Computed values

1. ring-opening step cyclo[CCHCH(O)CHCH]* -> CHCH(O)CHCHC* on the W(110) surface: harmonic transition-state theory on RPBE//rev-vdW-DF2 200 °C forward rate constant, log10(k/s⁻¹) 8.4, 300 °C forward rate constant, log10(k/s⁻¹) 9.2, 400 °C forward rate constant, log10(k/s⁻¹) 9.8, 300 °C reverse rate constant, log10(k/s⁻¹) 4.4
2. reaction Ir(cod)(Cp)* + O* → Ir(Cp)* + cyclo[CH(O)CH2CH2CHCHCH2CH2CH]* on Ir(111), cod: 1,5-cyclooctadiene: harmonic transition-state theory on optB88-vdW//rev-vdW-DF2 (remark: the same calculation in rev-vdW-DF2 missed its lab check on barriers; the path may rise further; only an estimate, as no saddle converged) base-10 logarithm of the per-site forward rate constant in s⁻¹ at 200 °C and unit coverages 11.4, base-10 logarithm of the per-site forward rate constant in s⁻¹ at 300 °C and unit coverages 11.7, base-10 logarithm of the per-site forward rate constant in s⁻¹ at 400 °C and unit coverages 11.8, log10 of the reverse rate constant in s⁻¹ at 300 °C, per site at unit coverages -3.3